Computed values

Q: What does r²SCAN give for a substitutional Hf impurity at the Al site (Hf_Al) in α-Al2O3 (energetically preferred configuration in each charge state) (remark: the supercell may bias an open shell's anisotropy; not checked against measurements)?
A: The lowest principal elastic dipole moment at charge 0 (positive sign: defect expands the lattice) is 11.0 eV, the intermediate eigenvalue of the elastic dipole tensor in charge state 0 (positive for lattice expansion) is 21.6 eV and the P_1 in the 0 charge state (elastic dipole principal values ordered P_1 ≥ P_2 ≥ P_3, positive for dilatation of the crystal) is 21.6 eV.

Task: estimate the r2SCAN on r2SCAN+rVV10 geometries result for a Cl atom (in Cl2Si; bonded to Si) of reacted SiHCl3 (split into Cl2Si (on Ir and O), H (on O) and Cl (on Ir)) on Ir(111) with a quarter monolayer of O adsorbed at fcc hollows in a (2×2) pattern (surface concentration Γ = 0.98 nm⁻²) (remark: other products may be lower).
Answer: initial-state Bader charge of Cl (no core hole) -0.73 e, Cl Bader charge (core-hole state, incl. hole charge) -0.03 e and adsorbate's uptake of Bader electrons in response to core ionisation (overstates the charge transfer) 0.77

Q: What does DD-r2SCAN give for substitutional technetium on the gallium site in InGaZnO4 (P2/m, monoclinic) (no cation disorder, lowest-energy defect geometry at each charge) (remark: not checked against measurements)?
A: The relaxation volume in charge state 0 is 7.2 Å³.

Task: estimate the transition-state theory on CCSD(T)//PBE0-D3(BJ) result for the gas-phase reaction Hf(iBu)(OMe)3 → HfH(OMe)3 + Me2C=CH2 (remark: not checked against measurements).
Answer: log10 of the high-pressure-limit unimolecular rate constant k∞ in s⁻¹ at 200 °C -2.3, log10 of the high-pressure-limit unimolecular rate constant k∞ in s⁻¹ at 300 °C 0.4 and log10 of the high-pressure-limit unimolecular rate constant k∞ in s⁻¹ at 400 °C 2.3